DFT results

InGaAsSb (Pm), -1.5% biaxial strain in the (010) plane; GGA-PBEsol; lattice parameter a 7.361 angstrom; lattice parameter b 4.366 angstrom; lattice parameter c 10.41 angstrom; D_calc 5.675 g/cm3; avg. NN distance rNN 2.540 angstrom; min. As–1NN distance 2.432 angstrom
CdI2-type magnesium iodide, -0.8% equibiaxial strain in (0001); r2SCAN+D3(BJ); lattice parameter a 4.120 angstrom; lattice parameter c 6.933 angstrom; D_calc 4.530 g/cm3; avg. NN distance rNN 2.911 angstrom; min. Mg–1NN distance 2.911 angstrom; longest Mg bond length in the first coordination shell 2.911 angstrom; vs experiment: unstrained MgI2 (CdI2 type, P-3m1): a = 4.15 Å; unstrained MgI2 (P-3m1): density 4.43 g/cm³ (observed density)
SrCoOS (Pmmm), at 4 GPa; GGA-PBE; lattice parameter a 3.896 angstrom; lattice parameter b 4.028 angstrom; lattice parameter c 4.438 angstrom; D_calc 4.639 g/cm3; avg. NN distance rNN 2.229 angstrom; min. S–1NN distance 2.219 angstrom
Zr4WC5 (R-3m), +1.2% uniaxial strain along [0001]; GGA-PBEsol; lattice parameter a 3.240 angstrom; lattice parameter c 40.33 angstrom; D_calc 8.275 g/cm3; avg. NN distance rNN 2.286 angstrom; min. W–1NN distance 2.217 angstrom; longest W bond length in the first coordination shell 2.217 angstrom